Calculated properties

One Cl2 molecule in amorphous SiO₂ network averaging 1/6 OH group per Si atom (model stoichiometry Si₃₆O₇₅H₆) was studied in transition-state theory on r²SCAN+rVV10 (remark: not checked against measurements; the glass is a bond-switching model; may hold only below about 10^3 Pa; uncertain by an order of magnitude or more; a real film may be far more permeable; in some cells a lower path may be missing, or counted from a lower form of the glass), where its decadic logarithm of the gas permeability coefficient in mol/(m s Pa), low-concentration limit, 25 °C, median of 5 model cells equals -36.4.

The reaction Si-H* + Al(OMe)3 → Si-Al(OMe)2* + MeOH (ligand exchange on a hydrogen-ended surface) on Si(100)-(2×1), with one H on each dimer atom (1.18 nm² cell) was studied in transition-state theory on HSE06-D3(BJ)//r²SCAN+rVV10 with a CCSD(T) cluster correction (remark: not checked against measurements; the products lie above the transition state), where its common logarithm of the rate coefficient in s⁻¹ for reaction from the adsorbed state at T = 100 °C equals -1.6, its common logarithm of the rate coefficient in s⁻¹ for reaction from the adsorbed state at T = 200 °C equals 1.5, its common logarithm of the rate coefficient in s⁻¹ for reaction from the adsorbed state at T = 300 °C equals 3.5 and its common logarithm of the rate coefficient in s⁻¹ for reaction from the adsorbed state at T = 400 °C equals 5.0.

A beryllium substitutional on gallium complexed with a hafnium substitutional on gallium (Be_{Ga}–Hf_{Ga}) in monoclinic Ga₂O₃ (charge +1, spin 1/2, on the Ga site with 4 O at a mean 1.84 Å and the Ga site with 6 O at a mean 2.00 Å, about C1 symmetry, nucleus: Ga with 6 O at 1.91 to 2.11 Å, 2.11 Å from the atom with the most spin) was studied in HSE06 (remark: the isotropic part lacks core polarization), where its ⁶⁹Ga isotropic hyperfine coupling equals -45.4 MHz and its axial hyperfine coupling constant b of ⁶⁹Ga (with A∥ = a + 2b) equals -0.79 MHz.

Within rev-vdW-DF2, the band of the symmetric Si-N stretch of NH bonded to two Si (mixed with the antisymmetric Si-O stretch of O bonded to C and Si; the lower in wavenumber of 2 such; one mode per cell) at the reacting site after the step N-H* + Si(nPr)(OMe)3 → N-Si(nPr)(OMe)2* + MeOH on β-Si₃N₄(0001) with surface densities of 6.0 nm⁻² for NH₂ and 6.0 nm⁻² for NH (1.5 nm² surface cell) (remark: such values missed their lab check in r2SCAN+rVV10; the product may have lower forms) is found to have a harm. freq. of 751 cm^-1.